Computed values

formula  space group  system  functional  remark  result
Ga5AlN2Sb4  P3m1, #156  at the lattice parameters of Ga5AlN2As4  DFT (PBEsol)  -  density of states N(E) averaged over approximately EF ± 0.4 eV 0.208 states/eV per atom
Sr2Cu2O5  Pbam, #55  -2% strain applied along the [001] axis  mBEEF  -  density of states N(E) averaged over approximately EF ± 0.4 eV 0.364 states/eV per atom
spinel CoFe2O4  Fd-3m, #227  at a pressure of 1.5 GPa  DFT (PBEsol)  doubtful: two programs disagree under PBEsol  density of states N(E) averaged over approximately EF ± 0.4 eV 0.798 states/eV per atom; spin polarisation near the Fermi level -92.91 %
RuCoIr6  P4/mmm  -  DFT (PBEsol)  -  density of states N(E) averaged over approximately EF ± 0.4 eV 1.067 states/eV per atom